DFT results

Compound & Symmetry & System & Functional & Remark & Energy of formation [eV] \\
\hline
PdAu & R-3m & v_Pd^0 center, 32-atom cell, Pd-rich growth conditions & PET-OMAD-S (machine-learned potential) & - & 1.4 \\
GaAl2As3 & C2/m & As_Al^0 center, 30-atom simulation cell, with respect to the elemental phases & WC & doubtful: it includes the strain energy of another functional's geometry & 0.9 \\
Hf4CN3 & Pm-3m & v_C^0 center, 32-atom simulation cell, with respect to the elemental phases & MACE-MPA-0 (machine-learned potential) & - & 2.2 \\
Al3N2P & P3m1 & v_N^0 center (site 1 of 4), 36-atom simulation cell, with respect to the elemental phases & DFT-r2SCAN & - & 6.1 \\